First-principles data

r2SCAN run on TiN (Fm-3m), Cr on Ti's site at the coherent twin boundary through the cations on (111) finished: magnetic moment of Cr at the site nearest the fault plane = 2.56 μ_B